## ferroelectric barium monoaluminate, N substituting for O, 6c site (0.18, 0.68, 0.74)
r2SCAN with HSE06 band edges results
remark: further charges may be stable
(3+/2+) thermodynamic transition level above the valence band edge: 0.01 eV
(3+/2+) thermodynamic transition level below the conduction band edge: 5.80 eV
(2+/0) thermodynamic transition level above the valence band edge: 1.07 eV
(2+/0) thermodynamic transition level below the conduction band edge: 4.73 eV
(0/-) thermodynamic transition level above the valence band edge: 2.92 eV
(0/-) thermodynamic transition level below the conduction band edge: 2.89 eV